Calculated properties

formula  space group  system  theory  remark  result
Si(111), with one OH on each top Si atom  -  ordered monolayer of the silanetriol C8H20O3Si (O-H* + R-Si(OH)3 → O-Si(OH)2R* + H2O, R = octyl), areal density 3.91 nm⁻², 2-molecule supercell  rev-vdW-DF2  this kind of calculation missed its lab check; the silanes aren't cross-linked  coating thickness t (highest atom of the surface before coating to highest atom of the monolayer, H ignored) 9.4 Å
gaseous Si(OMe)3(OtBu)  -  name: (tert-butoxy)trimethoxysilane  binary-encounter-Bethe (BEB) theory on G0W0 levels//ωB97X-D3(BJ)  not checked against measurements  E(σ_max) for electron-impact ionization 80 eV
RhAl (rhodium aluminide)  No. 221  phosphorus hopping between interstitial positions  r2SCAN+rVV10 on rescaled r2SCAN geometries  not checked against measurements; the small cell strains the interstitial, raising its energy; the small cell strains the saddle, raising its energy  classical energy barrier to three-dimensional migration (no ZPE) 0.59 eV; migration energy E_m for three-dimensional diffusion including r2SCAN ZPE 0.57 eV
the reaction HCOOH* → COOH* + H* on Ru(0001) precovered with 1.9 chd per nm²  -  1.59 nm² cell, chd: 1,3-cyclohexadiene  r2SCAN+rVV10//rev-vdW-DF2  the same calculation in rev-vdW-DF2 missed its lab check on clean surfaces' barriers; the clean surface's cell may differ in width  transition-state energy relative to that on the clean surface, both referenced to the gas phase 0.26 eV
rearranged form of amorphous Si3N4 with F and NH  -  one impact of a neutral 25 eV Br atom, incident along the normal, on a line that passes 1.77 Å from H 0.7 Å above the top and 1.30 Å from N at the top, slab at 0 K, depths below the host's highest atom, negative above it  r2SCAN molecular dynamics  one trajectory, not a mean; a learned potential made the glass  potential energy gain after 47.3 fs 9.66 eV; potential energy gain after 67.6 fs 10.59 eV; potential energy gain after 148 fs 12.90 eV; potential energy gain after 269.7 fs 9.85 eV; potential energy gain after 390.7 fs 7.78 eV; potential energy gain after 470.8 fs 5.21 eV
wurtzite gallium nitride  No. 186  iron–calcium defect pair (Fe_Ga–Ca_Ga), charge +1, spin 5/2, about Cs symmetry, nucleus: Ca with 4 N at 2.20 to 2.31 Å, part of the defect, 3.2 Å from the atom with the most spin  PBEsol on HSE06 geometries  the ground state is unsure; not a gapped ground state in this method; the isotropic part lacks core polarization  ⁴³Ca Fermi contact coupling -0.19 MHz; anisotropic ⁴³Ca hyperfine constant b (A∥ = a + 2b) -0.77 MHz
the reactant complex of the gas-phase abstraction Rh(acac)(cod) + CH3 → Rh(CH3C(O)CHC(CH2)O)(cod) + CH4  -  doublet; acac: acetylacetonate, cod: 1,5-cyclooctadiene  ωB97X-D3(BJ)  -  length of the C–H bond that is cleaved in the reaction 1.10 Å; Mayer bond order of the C–H bond broken in the reaction 0.95; C-H internuclear distance for the bond formed in going from reactants to products 4.47 Å; C-H Mayer bond order (bond formed by the reaction) 0.00
AlAs (aluminum arsenide)  No. 216  triaxial tension, σ_1 = σ_2 = σ_3  r²SCAN  not checked against measurements  ideal strength under isotropic triaxial tension (first maximum of the Cauchy stress) 12.5 GPa; mean linear strain ε_eng at σ_peak 16 %; ideal strength normalized by the triaxial modulus 3B 0.055
interstitial H near Si3N4 on polar Al0.25Ga0.75N faces  -  Si3N4/Al0.25Ga0.75N(000-1) (N face) interface 2, 5.8 Å into the Al0.25Ga0.75N, 1 N bonded at q = +1, 3 Al bonded at q = -1  TASK  one site in one model; one charge is only metastable; the H stays a proton, with its electrons on the stack's own atoms; the same calculation in HSE06 missed its lab check  defect transition level (+1/0) above E_V of Al0.25Ga0.75N 4.30 eV
hydroxylated monoclinic HfO2(-111), with 2.3 terminal OH and 2.3 bridging OH per nm²  -  reaction O-H* + SiH(NMe2)3 → O-SiH(NMe2)2* + HNMe2 (first ligand exchange), 1.31 nm² cell  rev-vdW-DF2//r2SCAN+rVV10  not checked against measurements; other bonds change too; the by-product is still bonded  reaction energy from isolated reactants to adsorbed products (before desorption) -0.76 eV
a single Mn adatom at a close-packed step of Ni(100)  -  -  r2SCAN+rVV10  this method missed its lab check on metal adatoms  step-foot adsorption energy, E_ads = E(slab+atom) − E(slab) − E(atom) -4.210 eV
perovskite SrTiO3/SrHfO3 (001) superlattice  -  3/1 superlattice, fully relaxed, space group Pc, pseudocubic axes with a ≤ b  r2SCAN+rVV10  not checked against measurements; functionals disagree on how polar it is; its symmetry isn't settled; omits the quantum motion that keeps real SrTiO3 non-polar  average polar displacement of Ti along a 0.077 Å; average polar displacement of Ti along b 0.077 Å; mean Ti polar displacement along the c axis 0.003 Å